amorphous InGaZnO₄, O atom (bonded to 2 In and 1 Ga; 3.96 Å from the defect) at interstitial H (charge +1; as a hydroxyl; nearest metals Ga at 2.4 Å, Ga at 2.6 Å, In at 2.7 Å, In at 2.8 Å and In at 2.8 Å) by r2SCAN (remark: not checked against measurements; a learned potential made the glass; without the cell's charged background, about 0.2 eV higher per unit of positive charge; with the core hole its sign may differ) -> initial-state ΔBE(O 1s) vs. the O mean in the defect-free film -0.01 eV, O 1s BE shift (initial state only, same atom, defective minus pristine) 0.09 eV